Relaxed structures from a DFT study of AlHCl2 adsorbed on Al-terminated D023-ZrAl3(110)

They can include metastable forms and reference structures, such as a clean host or a free molecule. Learned potentials proposed many of the starting structures, and made any amorphous part.

A slab (Al67Cl2HZr18), relaxed in rev-vdW-DF2 with the first 48 atoms held:
88
Lattice="12.1265 0 0 -0.2084 12.1247 0 0 0 25" pbc="T T F"
Al 6.063 0 6
Al 0.993 1.01 6
Al 8.05 2.021 6
Al 2.979 3.031 6
Al 10.036 4.042 6
Al 4.966 5.052 6
Al -0.104 6.062 6
Al 6.952 7.073 6
Al 1.882 8.083 6
Al 8.938 9.094 6
Al 3.869 10.104 6
Al 10.925 11.114 6
Al 3.529 0.505 7.417
Zr 10.662 1.439 7.417
Zr 5.437 2.602 7.417
Al 0.444 3.537 7.417
Al 7.502 4.546 7.417
Zr 2.508 5.481 7.417
Zr 9.41 6.644 7.417
Al 4.416 7.579 7.417
Al 11.474 8.588 7.417
Zr 6.481 9.523 7.417
Zr 1.256 10.685 7.417
Al 8.389 11.62 7.417
Al 6.063 0 8.834
Al 0.993 1.01 8.834
Al 8.05 2.021 8.834
Al 2.979 3.031 8.834
Al 10.036 4.042 8.834
Al 4.966 5.052 8.834
Al -0.104 6.062 8.834
Al 6.952 7.073 8.834
Al 1.882 8.083 8.834
Al 8.938 9.094 8.834
Al 3.869 10.104 8.834
Al 10.925 11.114 8.834
Zr 3.451 0.581 10.25
Al 10.584 1.516 10.25
Al 5.515 2.525 10.25
Zr 0.522 3.46 10.25
Zr 7.423 4.623 10.25
Al 2.43 5.558 10.25
Al 9.488 6.567 10.25
Zr 4.495 7.502 10.25
Zr 11.396 8.665 10.25
Al 6.403 9.599 10.25
Al 1.334 10.608 10.25
Zr 8.467 11.543 10.25
Al 8.044 2.023 11.592
Al 10.039 4.043 11.603
Al -0.104 6.067 11.571
Al 1.885 8.089 11.583
Al 3.864 10.101 11.585
Al 5.856 12.122 11.577
Al 1.008 1.025 11.709
Al 2.978 3.027 11.704
Al 4.988 5.065 11.724
Al 6.942 7.054 11.723
Al 8.949 9.104 11.715
Al 10.912 11.098 11.708
Zr 10.642 1.449 13.021
Zr 2.51 5.5 13.04
Zr 9.426 6.642 13.05
Zr 6.464 9.518 13.042
Zr 5.449 2.583 13.056
Zr 1.243 10.702 13.073
Al 8.424 11.557 13.34
Al 0.504 3.488 13.356
Al 4.486 7.51 13.427
Al 11.408 8.657 13.405
Al 3.445 0.584 13.462
Al 7.483 4.559 13.453
Al -0.076 6.104 14.212
Al 1.889 8.103 14.236
Al 3.86 10.102 14.239
Al 5.827 12.101 14.22
Al 8.018 1.946 14.336
Al 10.092 4.132 14.345
Al 2.979 3.056 14.503
Al 4.992 5.054 14.545
Al 6.955 7.048 14.542
Al 8.94 9.114 14.533
Al 10.902 11.113 14.515
Al 0.956 1.011 14.632
Al 10.543 1.946 15.756
H 10.383 3.69 16.023
Cl 8.587 1.558 16.817
Cl 0.207 1.521 17.059

A slab (Al67Cl2HZr18), relaxed in rev-vdW-DF2 with the first 48 atoms held:
88
Lattice="12.1265 0 0 -0.2084 12.1247 0 0 0 25" pbc="T T F"
Al 6.063 0 6
Al 0.993 1.01 6
Al 8.05 2.021 6
Al 2.979 3.031 6
Al 10.036 4.042 6
Al 4.966 5.052 6
Al -0.104 6.062 6
Al 6.952 7.073 6
Al 1.882 8.083 6
Al 8.938 9.094 6
Al 3.869 10.104 6
Al 10.925 11.114 6
Al 3.529 0.505 7.417
Zr 10.662 1.439 7.417
Zr 5.437 2.602 7.417
Al 0.444 3.537 7.417
Al 7.502 4.546 7.417
Zr 2.508 5.481 7.417
Zr 9.41 6.644 7.417
Al 4.416 7.579 7.417
Al 11.474 8.588 7.417
Zr 6.481 9.523 7.417
Zr 1.256 10.685 7.417
Al 8.389 11.62 7.417
Al 6.063 0 8.834
Al 0.993 1.01 8.834
Al 8.05 2.021 8.834
Al 2.979 3.031 8.834
Al 10.036 4.042 8.834
Al 4.966 5.052 8.834
Al -0.104 6.062 8.834
Al 6.952 7.073 8.834
Al 1.882 8.083 8.834
Al 8.938 9.094 8.834
Al 3.869 10.104 8.834
Al 10.925 11.114 8.834
Zr 3.451 0.581 10.25
Al 10.584 1.516 10.25
Al 5.515 2.525 10.25
Zr 0.522 3.46 10.25
Zr 7.423 4.623 10.25
Al 2.43 5.558 10.25
Al 9.488 6.567 10.25
Zr 4.495 7.502 10.25
Zr 11.396 8.665 10.25
Al 6.403 9.599 10.25
Al 1.334 10.608 10.25
Zr 8.467 11.543 10.25
Al 6.068 0 11.564
Al 8.051 2.016 11.6
Al 10.036 4.04 11.58
Al -0.099 6.065 11.586
Al 1.88 8.078 11.588
Al 3.868 10.106 11.588
Al 0.99 1.013 11.701
Al 2.962 3.022 11.709
Al 4.98 5.068 11.713
Al 6.955 7.078 11.692
Al 8.957 9.114 11.723
Al 10.903 11.102 11.726
Zr 5.439 2.59 13.032
Zr 9.433 6.642 13.039
Zr 6.471 9.545 13.047
Zr 1.257 10.662 13.04
Zr 10.64 1.458 13.057
Zr 2.517 5.469 13.081
Al 3.431 0.575 13.357
Al 7.434 4.619 13.355
Al 4.476 7.544 13.405
Al 11.41 8.651 13.415
Al 8.426 11.591 13.443
Al 0.514 3.463 13.456
Al 6.016 0.002 14.2
Al 10.047 4.055 14.223
Al -0.091 6.06 14.24
Al 1.881 8.075 14.246
Al 3.856 10.117 14.242
Al 8.058 2.056 14.337
Al 0.974 0.984 14.494
Al 6.977 7.093 14.476
Al 8.951 9.114 14.541
Al 10.903 11.105 14.543
Al 2.978 3.013 14.604
Al 4.953 5.129 14.619
Al 5.58 2.872 15.808
H 5.412 4.616 16.22
Cl 7.454 2.338 16.899
Cl 3.723 2.372 16.998

A slab (Al67Cl2HZr18), relaxed in rev-vdW-DF2 with the first 48 atoms held:
88
Lattice="12.1265 0 0 -0.2084 12.1247 0 0 0 25" pbc="T T F"
Al 6.063 0 6
Al 0.993 1.01 6
Al 8.05 2.021 6
Al 2.979 3.031 6
Al 10.036 4.042 6
Al 4.966 5.052 6
Al -0.104 6.062 6
Al 6.952 7.073 6
Al 1.882 8.083 6
Al 8.938 9.094 6
Al 3.869 10.104 6
Al 10.925 11.114 6
Al 3.529 0.505 7.417
Zr 10.662 1.439 7.417
Zr 5.437 2.602 7.417
Al 0.444 3.537 7.417
Al 7.502 4.546 7.417
Zr 2.508 5.481 7.417
Zr 9.41 6.644 7.417
Al 4.416 7.579 7.417
Al 11.474 8.588 7.417
Zr 6.481 9.523 7.417
Zr 1.256 10.685 7.417
Al 8.389 11.62 7.417
Al 6.063 0 8.834
Al 0.993 1.01 8.834
Al 8.05 2.021 8.834
Al 2.979 3.031 8.834
Al 10.036 4.042 8.834
Al 4.966 5.052 8.834
Al -0.104 6.062 8.834
Al 6.952 7.073 8.834
Al 1.882 8.083 8.834
Al 8.938 9.094 8.834
Al 3.869 10.104 8.834
Al 10.925 11.114 8.834
Zr 3.451 0.581 10.25
Al 10.584 1.516 10.25
Al 5.515 2.525 10.25
Zr 0.522 3.46 10.25
Zr 7.423 4.623 10.25
Al 2.43 5.558 10.25
Al 9.488 6.567 10.25
Zr 4.495 7.502 10.25
Zr 11.396 8.665 10.25
Al 6.403 9.599 10.25
Al 1.334 10.608 10.25
Zr 8.467 11.543 10.25
Al 8.049 2.023 11.588
Al 10.041 4.042 11.564
Al -0.103 6.058 11.6
Al 1.882 8.082 11.58
Al 3.873 10.107 11.586
Al 5.852 12.119 11.587
Al 1.011 1.031 11.723
Al 2.957 3.018 11.726
Al 4.963 5.054 11.701
Al 6.934 7.063 11.708
Al 8.952 9.109 11.713
Al 10.927 11.119 11.692
Zr 10.652 1.462 13.047
Zr 5.437 2.578 13.04
Zr 9.411 6.631 13.032
Zr 1.278 10.683 13.039
Zr 2.486 5.499 13.057
Zr 6.489 9.51 13.081
Al 3.464 0.567 13.415
Al 0.48 3.508 13.443
Al 7.402 4.616 13.357
Al 11.406 8.66 13.356
Al 8.449 11.585 13.405
Al 4.486 7.505 13.454
Al 8.036 2.033 14.241
Al 9.988 4.043 14.2
Al 1.893 8.096 14.223
Al 3.88 10.101 14.239
Al 5.853 12.116 14.245
Al -0.098 6.097 14.338
Al 1.005 1.03 14.541
Al 2.957 3.022 14.543
Al 4.946 5.025 14.494
Al 10.948 11.134 14.476
Al 6.949 7.054 14.602
Al 8.925 9.169 14.618
Al 9.55 6.912 15.808
H 9.382 8.655 16.221
Cl 11.422 6.378 16.901
Cl 7.692 6.409 16.998

A slab (Al67Cl2HZr18), relaxed in rev-vdW-DF2 with the first 48 atoms held:
88
Lattice="12.1265 0 0 -0.2084 12.1247 0 0 0 25" pbc="T T F"
Al 6.063 0 6
Al 0.993 1.01 6
Al 8.05 2.021 6
Al 2.979 3.031 6
Al 10.036 4.042 6
Al 4.966 5.052 6
Al -0.104 6.062 6
Al 6.952 7.073 6
Al 1.882 8.083 6
Al 8.938 9.094 6
Al 3.869 10.104 6
Al 10.925 11.114 6
Al 3.529 0.505 7.417
Zr 10.662 1.439 7.417
Zr 5.437 2.602 7.417
Al 0.444 3.537 7.417
Al 7.502 4.546 7.417
Zr 2.508 5.481 7.417
Zr 9.41 6.644 7.417
Al 4.416 7.579 7.417
Al 11.474 8.588 7.417
Zr 6.481 9.523 7.417
Zr 1.256 10.685 7.417
Al 8.389 11.62 7.417
Al 6.063 0 8.834
Al 0.993 1.01 8.834
Al 8.05 2.021 8.834
Al 2.979 3.031 8.834
Al 10.036 4.042 8.834
Al 4.966 5.052 8.834
Al -0.104 6.062 8.834
Al 6.952 7.073 8.834
Al 1.882 8.083 8.834
Al 8.938 9.094 8.834
Al 3.869 10.104 8.834
Al 10.925 11.114 8.834
Zr 3.451 0.581 10.25
Al 10.584 1.516 10.25
Al 5.515 2.525 10.25
Zr 0.522 3.46 10.25
Zr 7.423 4.623 10.25
Al 2.43 5.558 10.25
Al 9.488 6.567 10.25
Zr 4.495 7.502 10.25
Zr 11.396 8.665 10.25
Al 6.403 9.599 10.25
Al 1.334 10.608 10.25
Zr 8.467 11.543 10.25
Al 6.058 0.001 11.6
Al 8.048 2.021 11.58
Al 10.039 4.046 11.586
Al 12.017 6.06 11.588
Al 1.885 8.082 11.588
Al 3.869 10.109 11.564
Al 1.014 1.028 11.723
Al 2.967 3.008 11.726
Al 4.968 5.049 11.701
Al 6.943 7.055 11.708
Al 8.954 9.108 11.713
Al 10.93 11.117 11.692
Zr 10.659 1.462 13.039
Zr 2.485 5.481 13.04
Zr 6.468 9.524 13.032
Zr 1.278 10.675 13.047
Zr 5.455 2.58 13.057
Zr 9.397 6.652 13.081
Al 3.499 0.54 13.442
Al 0.507 3.474 13.415
Al 4.489 7.481 13.357
Al 11.437 8.646 13.405
Al 8.463 11.553 13.353
Al 7.426 4.614 13.455
Al 8.062 2.032 14.223
Al 10.032 4.054 14.24
Al 12.014 6.061 14.246
Al 1.895 8.07 14.242
Al 3.871 10.056 14.2
Al 6.098 0.007 14.336
Al 1.012 1.023 14.541
Al 2.97 3.008 14.544
Al 4.938 5.031 14.495
Al 10.944 11.138 14.476
Al 6.933 7.069 14.603
Al 9.013 9.081 14.619
Al 6.745 9.667 15.809
H 8.491 9.528 16.222
Cl 6.178 11.532 16.899
Cl 6.276 7.803 16.999

A slab (Al67Cl2HZr18), relaxed in rev-vdW-DF2 with the first 48 atoms held:
88
Lattice="12.1265 0 0 -0.2084 12.1247 0 0 0 25" pbc="T T F"
Al 6.063 0 6
Al 0.993 1.01 6
Al 8.05 2.021 6
Al 2.979 3.031 6
Al 10.036 4.042 6
Al 4.966 5.052 6
Al -0.104 6.062 6
Al 6.952 7.073 6
Al 1.882 8.083 6
Al 8.938 9.094 6
Al 3.869 10.104 6
Al 10.925 11.114 6
Al 3.529 0.505 7.417
Zr 10.662 1.439 7.417
Zr 5.437 2.602 7.417
Al 0.444 3.537 7.417
Al 7.502 4.546 7.417
Zr 2.508 5.481 7.417
Zr 9.41 6.644 7.417
Al 4.416 7.579 7.417
Al 11.474 8.588 7.417
Zr 6.481 9.523 7.417
Zr 1.256 10.685 7.417
Al 8.389 11.62 7.417
Al 6.063 0 8.834
Al 0.993 1.01 8.834
Al 8.05 2.021 8.834
Al 2.979 3.031 8.834
Al 10.036 4.042 8.834
Al 4.966 5.052 8.834
Al -0.104 6.062 8.834
Al 6.952 7.073 8.834
Al 1.882 8.083 8.834
Al 8.938 9.094 8.834
Al 3.869 10.104 8.834
Al 10.925 11.114 8.834
Zr 3.451 0.581 10.25
Al 10.584 1.516 10.25
Al 5.515 2.525 10.25
Zr 0.522 3.46 10.25
Zr 7.423 4.623 10.25
Al 2.43 5.558 10.25
Al 9.488 6.567 10.25
Zr 4.495 7.502 10.25
Zr 11.396 8.665 10.25
Al 6.403 9.599 10.25
Al 1.334 10.608 10.25
Zr 8.467 11.543 10.25
Al 8.053 2.021 11.572
Al 10.041 4.045 11.618
Al 12.021 6.056 11.564
Al 1.875 8.088 11.586
Al 3.869 10.107 11.586
Al 5.852 12.121 11.582
Al 1.004 1.03 11.723
Al 2.96 3.014 11.722
Al 4.967 5.051 11.693
Al 6.944 7.055 11.714
Al 8.951 9.106 11.71
Al 10.914 11.107 11.715
Zr 10.647 1.451 13.047
Zr 5.442 2.582 13.039
Zr 2.496 5.495 13.048
Zr 1.271 10.689 13.045
Zr 9.434 6.64 13.069
Zr 6.485 9.518 13.056
Al 3.462 0.57 13.423
Al 0.468 3.505 13.422
Al 7.444 4.608 13.384
Al 11.42 8.678 13.364
Al 8.445 11.57 13.384
Al 4.504 7.497 13.46
Al 8.039 1.996 14.213
Al -0.077 6.113 14.2
Al 1.894 8.099 14.238
Al 3.876 10.1 14.239
Al 5.852 12.11 14.235
Al 10.005 4.005 14.378
Al 0.99 1.04 14.542
Al 2.956 3.021 14.54
Al 4.954 5.012 14.478
Al 8.939 9.138 14.501
Al 10.916 11.115 14.528
Al 6.979 7.101 14.645
Al 9.556 6.549 15.963
Cl 9.883 4.329 16.714
Cl 7.351 6.734 16.924
H 10.425 7.379 17.017
